First-principles data

[r²SCAN + one-dimensional multiphonon theory with HSE06 coupling] GaN, Li–F complex (Li(Ga)–F(i)), net magnetization 1 μB (q = 0), 0 μB (q = -1) (remark: the same atoms are lower as another defect; such values missed their lab check badly, and real capture can be far faster): electron capture cross section by direct multiphonon emission at 300 K for the defect in charge state 0 = 3.5e-21 cm²
[r²SCAN + one-dimensional multiphonon theory with HSE06 coupling] α-Al2O3 (space group R-3c, rhombohedral), Si–H complex (Si(Al)–H(i)), μ_tot(q = +1) = 1 μB, μ_tot(q = 0) = 0 μB, q = +1 in a metastable atomic configuration (remark: one charge is never the lowest (negative U); such values missed their lab check badly, and real capture can be far faster): direct nonradiative multiphonon hole capture cross section at T = 300 K, initial charge state 0 = 3.4e-17 cm²
[HSE06 + one-dimensional multiphonon theory] 4H-SiC (space group P6_3mc, hexagonal), Mg–Ti complex (Mg(Si)–Ti(Si)), on two quasi-cubic Si lattice sites, total spin moment 1 μB in the -1 charge state and 0 μB in the -2 charge state (remark: from an extrapolated curve; other routes probably dominate; such values missed their lab check badly, and real capture can be far faster): direct nonradiative multiphonon hole capture cross section at T = 300 K, initial charge state -2 = 6.4e-16 cm², direct nonradiative multiphonon hole capture cross section at T = 150 K, initial charge state -2 = 9.9e-16 cm², direct nonradiative multiphonon hole capture cross section at T = 450 K, initial charge state -2 = 6.8e-16 cm², nonradiative hole capture coefficient at 300 K, direct multiphonon emission, for a centre initially in charge state -2 = 5.8e-09 cm³/s, apparent activation energy Eσ for hole capture at charge -2, from the cross-section near 300 K = -0.01 eV
[DD-r²SCAN + one-dimensional multiphonon theory with HSE06 coupling] ordered Hf0.5Zr0.5O2 (space group Pc, monoclinic), vacancy–vacancy complex (V(O)–V(O)), two O sites: 2 Hf + 2 Zr at d̄ = 2.19 Å, and 2 Hf + 2 Zr at d̄ = 2.19 Å, M = 1 μB (q = -1), 0 μB (q = -2), metastable at q = -2 (remark: one charge is never the lowest (negative U); from an extrapolated curve; such values missed their lab check badly, and real capture can be far faster): electron capture cross section by direct multiphonon emission at 300 K for the defect in charge state -1 = 5.3e-17 cm²